Crystal & Case & Method & Remark & Result \\
\hline
t-phase ZrO2 (space group P42/nmc) & epitaxial constraint: polar phase (011), biaxial strain -2%, orientation chosen by lowest energy for this phase & LDA & not checked against measurements & average high-frequency dielectric constant ε_∞ 5.60 \\
Sc,P-codoped polar orthorhombic Hf0.5Zr0.5O2 (Pca2₁) with 3.12% Sc and 3.12% P on the cation sites & stress-free, one Hf15Zr15ScPO64 SQS, monodomain, 1 = long axis, 3 = polarization direction with fluorite as the nonpolar reference & PBEsol & not checked against measurements & piezoelectric charge constant d33 -1.6 pm/V; piezoelectric charge constant d31 -3.4 pm/V; piezoelectric charge constant d32 -2.6 pm/V; piezoelectric charge constant d15 -2.7 pm/V; piezoelectric charge constant d24 8.7 pm/V; d33,f (clamped film, along c) -3.62 pm/V \\